Computed values

The (001) surface of SrZnB2O5 [C2] was studied in r2SCAN, where its ionization energy equals 4.62 eV.